First-principles data

Formula, Symmetry, Case, Theory, Remark, Result
Ni4ZnO5, -, "(001) film, about 7 Å thick ({110} on the underlying cubic axes)", GGA-PBEsol, not the ground state, unit cell dimension a 2.934 angstrom; b-axis length 4.182 angstrom; average distance from each atom to its closest neighbor 1.986 angstrom; geometric thickness (center to center of the outermost atoms) 5.712 angstrom
Ge2Si5C, Cm, -, r2SCAN meta-GGA, -, unit cell dimension a 9.258 angstrom; b-axis length 3.671 angstrom; lattice constant c 8.895 angstrom; volumetric mass density 3.271 g/cm³; average distance from each atom to its closest neighbor 2.154 angstrom; angle β between the conventional lattice vectors a and c 90.02 °
ordered W0.5Mo0.5Ge0.5Si1.5, P4mm, +0.75% biaxial strain in the (001) plane, GGA-PBEsol, -, unit cell dimension a 3.249 angstrom; lattice constant c 7.895 angstrom
NbTi3N, Pm-3m, -, r2SCAN meta-GGA, -, unit cell dimension a 4.168 angstrom
AlAgSiO4, I-4, "B at the Si position (B_Si), 1 out of 5", r2SCAN meta-GGA, -, unit cell dimension a 4.932 angstrom; lattice constant c 7.510 angstrom; mean dopant–neighbour distance over the 4 closest atoms 1.478 angstrom; relative change in volume per atom -3.746 %
ordered Ge1.5Si2.5C3, Cm, -, r2SCAN meta-GGA, -, unit cell dimension a 10.81 angstrom; b-axis length 3.198 angstrom; lattice constant c 10.06 angstrom
Rb2K2RhO4, C2/m, "Cr substituting for Rh, 1 in 4", r2SCAN meta-GGA, -, unit cell dimension a 9.309 angstrom; b-axis length 6.359 angstrom; lattice constant c 6.524 angstrom; mean dopant–neighbour distance over the 4 closest atoms 1.703 angstrom; relative change in volume per atom 2.722 %
A15 AuNb3, -, "In at the Au position (In_Au), 1 out of 8", r2SCAN meta-GGA, -, unit cell dimension a 5.228 angstrom; mean dopant–neighbour distance over the 12 closest atoms 2.931 angstrom; relative change in volume per atom 0.637 %
double perovskite CrCa2SbO6, -, -, r2SCAN meta-GGA, -, unit cell dimension a 5.402 angstrom; b-axis length 5.515 angstrom; lattice constant c 9.380 angstrom; volumetric mass density 5.072 g/cm³; average distance from each atom to its closest neighbor 2.051 angstrom; angle β between the conventional lattice vectors a and c 124.9 °
Zn2Ca2Sr, Cmmm, -, r2SCAN meta-GGA, -, unit cell dimension a 4.463 angstrom; b-axis length 16.48 angstrom; lattice constant c 4.319 angstrom; volumetric mass density 3.122 g/cm³; average distance from each atom to its closest neighbor 2.979 angstrom; minimum atomic pair distance r_min 2.625 angstrom
TiRu2PbO6, R3, -, r2SCAN meta-GGA, -, unit cell dimension a 5.333 angstrom; lattice constant c 14.32 angstrom
ZrSSe, Pnma, -, r2SCAN meta-GGA, -, unit cell dimension a 9.829 angstrom; b-axis length 3.934 angstrom; lattice constant c 6.800 angstrom